Simulation summary

BaSrZn2O2Te2 in P3m1 / r2SCAN / root-mean-square displacement of Ba along one axis at 0 K 0.039 angstrom / root-mean-square displacement of Sr along one axis at 0 K 0.044 angstrom / root-mean-square displacement of Zn along one axis at 0 K 0.048 angstrom / root-mean-square displacement of O along one axis at 0 K 0.062 angstrom / root-mean-square displacement of Te along one axis at 0 K 0.039 angstrom
AgCuIn2Se4 in I-42m / r²SCAN+rVV10 / root-mean-square displacement of Ag along one axis at 0 K 0.056 angstrom / root-mean-square displacement of Cu along one axis at 0 K 0.056 angstrom / root-mean-square displacement of In along one axis at 0 K 0.043 angstrom / root-mean-square displacement of Se along one axis at 0 K 0.045 angstrom
Ca4GeP4 in P42/nmc, no. 137, temp. 600 K / r2SCAN / a-axis lattice thermal conductivity of a single 100 nm grain 1.6 W/m·K / b-axis lattice thermal conductivity of a single 100 nm grain 1.6 W/m·K / κL ∥ c (within one 100 nm grain) 1.3 W/m·K
Pd2CrO6 in P-1, no. 2 / r²SCAN+rVV10 / lattice vibrational free energy at 50 K 75 meV/atom / lattice vibrational free energy at 100 K 73 meV/atom / lattice vibrational free energy at 200 K 67 meV/atom / lattice vibrational free energy at 298 K 53 meV/atom / lattice vibrational free energy at 600 K -21 meV/atom / lattice vibrational free energy at 1000 K -175 meV/atom